Computed values

According to r2SCAN meta-GGA, the Hf-Ti compound HfTi2 in P6/mmm, #191 has a formation enthalpy of -0.02 eV per atom.
At the r²SCAN+U+rVV10 level, Fr2CrI6 in Fm-3m shows a formation enthalpy of -1.02 eV per atom.
According to r2SCAN meta-GGA, the Rh-Nb-Ga compound Rh2NbGa in I4/mmm, #139 has a formation enthalpy of -0.69 eV per atom.
According to r²SCAN+rVV10, C4H10N4Si in P21, #4 has a formation enthalpy of -0.11 eV per atom.
According to r2SCAN meta-GGA, the Co-Ni-Zn compound Co4Ni15Zn in P4/mmm, #123 has a formation enthalpy of -0.02 eV per atom.
At the r2SCAN meta-GGA level, the Ti-Rh-Pt-Ga compound Ti2RhPtGa2 in P-6m2, #187 shows a formation enthalpy of -0.83 eV per atom.
At the r2SCAN meta-GGA level, Fr2RbCmF6 in Fm-3m shows a formation enthalpy of -3.41 eV per atom.
At the r2SCAN meta-GGA level, Hf3TiN2 in Amm2 shows a formation enthalpy of -1.35 eV per atom.
According to r2SCAN meta-GGA, the Ba-Ir-In compound BaIr2In3 in Cmcm, #63 has a formation enthalpy of -0.41 eV per atom.
According to r²SCAN+U, Na8Fe2O7 (sodium iron oxide) in P21/c, #14 has a formation enthalpy of -1.65 eV per atom.
According to r2SCAN meta-GGA, V3CoRu2 in P4/mmm has a formation enthalpy of -0.27 eV per atom.
At the r2SCAN meta-GGA level, Sr5InSi2 (strontium indium silicide) in I4/mcm, #140 shows a formation enthalpy of -0.50 eV per atom.
At the r²SCAN+rVV10 level, Fr2YCuBr6 (francium yttrium copper bromide) in Fm-3m, #225 shows a formation enthalpy of -1.75 eV per atom.
At the r2SCAN meta-GGA level, Y2AlSi (yttrium aluminum silicide) in Pmc21, #26 shows a formation enthalpy of -0.73 eV per atom.
According to r2SCAN meta-GGA, BaTaTeO6 in P-31c, #163 has a formation enthalpy of -2.35 eV per atom.
At the r2SCAN meta-GGA level, Ni2GeS3 in Cc, #9 shows a formation enthalpy of -0.34 eV per atom.